Computed values

| compound | symmetry | method | bulk modulus [GPa] |
|---|---|---|---|
| SnSi2 | #8 | PET-OMAD-S (machine-learned potential) | 66 |